Simulation summary

the Sc-Rh-Pt-Au compound ScRhPtAu (space group Pmmm, no. 47) was studied in HISS, where its bulk modulus equals 191 GPa.